At the HSE06 level, orthorhombic RbSnCl3 (rubidium tin trichloride) [No. 62] shows a theoretical bandgap of 3.97 eV. At the r²SCAN level, monoclinic Li2CaNb4O8 [No. 10] shows a G of 107 GPa and a Young's modulus E of 265 GPa. At the r²SCAN level, cubic Fe8Co7Pd(211) surface [No. 221] shows an E_surf of 2.67 J m-2. According to r2SCAN+rVV10, the (201) surface of CaSn4Te5 [P4/mmm] has an E_surf of 0.37 J m-2. At the HSE06 level, rhombohedral PbSnTe2 [No. 166] shows a theoretical smallest direct band-gap energy Eg,dir of 0.66 eV. At the HSE06 level, tetragonal HfOS (hafnium oxysulfide) [No. 129] shows a theoretical smallest direct band-gap energy Eg,dir of 1.96 eV and a crystal density of 9.35 g cm⁻³. According to ensemble Monte Carlo (on r2SCAN's valleys corrected by HSE06), MgInAlS4 [R3m] (bands: hse06, direction: fastest, kelvin: 300, field: 100, length: 50) has an electron v_avg from x = 0 to 50 nm under an applied field of 100 kV/cm of 1.32 10⁷ cm/s and an electron drift mobility in the field direction from Monte Carlo simulation of 220 cm2/V·s. According to r2SCAN+rVV10, triclinic Cs6Ta5ReOCl4F30 [No. 1] has a bulk modulus B0 of 16 GPa. At the r²SCAN level, orthorhombic DyPtAl [No. 62] (remark: 4f moments left out) shows a net magnetic moment μ of 0.00 μB/atom. According to HSE06, triclinic CsInSb3As [No. 1] has a theoretical smallest direct band-gap energy Eg,dir of 1.63 eV. According to r2SCAN+rVV10, hexagonal PaOs3B [No. 194] has a G of 135 GPa and a Young's modulus E of 349 GPa. According to Meep, on r2SCAN, OsCuAl3 [P3m1] has an extinction ratio of the wire-grid polariser at a wavelength of 365 nm of 22.1 dB and a 365 nm transmittance as a wire-grid polarizer of 65 %. At the PBEsol, with HSE06's band energies level, rhombohedral boron monosulfide (carriers: electrons) shows an abs(S) at ne = 10¹⁸ cm⁻³ (same model) of 600 μV/K and an electron density-of-states effective mass (HSE06) of 3.40 m₀. According to a fit to the RPA's screening (on r2SCAN's bands), tetragonal SbBO4 [No. 141] has a screening parameter μ of 1.52 Å⁻¹. At the isotropic Eliashberg theory in r2SCAN level, monoclinic Sr4Pt5Cd [No. 12] shows a superconducting critical temperature Tc (isotropic Migdal–Eliashberg, r2SCAN) of 0.6 K. According to a fit to the RPA's screening (on r2SCAN's bands), rhombohedral PbZrTiSnO6 [No. 160] has a screening parameter μ of 1.38 Å⁻¹.